DFT results

HSE06-D3(BJ) predicts that the band of the O-H stretch of hydrogen-bonded OH bonded to Si (the lower in wavenumber of 2 such; one mode per cell) on amorphous SiO2 with 4.1 OH/nm² (cell area 1.5 nm²) (remark: one small patch, and a learned potential made the glass) has an avg. bond length (stretching bonds) of 0.975 Å.